DFT results

We ran DFT (PBEsol) on the H interstitial at the coincidence-lattice interface between C54 TiSi2(001) and N-terminated TiN(111) (one solute atom per 1.38 nm², matched at 7:19 surface cells, rotated by 4.2°, TiN strained by -3.1% and -3.6%, with a the shortest axis and c the longest) (remark: not checked against measurements; an idealized interface, with no sites tried inside the TiN) and found that its segregation energy at the most stable site, relative to an interstitial site in bulk TiSi2 (negative = favourable) is -0.37 eV. When S at the asymmetric 82° grain boundary (-1 3 -2)/(-1 0 1) in C54 TiSi2 (lowest arrangement found, 4.97 solute atoms per nm², with a the shortest axis and c the longest) is calculated with DFT (r2SCAN) (remark: not checked against measurements; the solute changed the boundary's structure; counted from an added atom in the bulk, though it's lower there on a host's site; a lower structure may exist), the segregation energy from an interstitial site in bulk TiSi2 (negative if bound) (mean per solute atom) is -2.55 eV.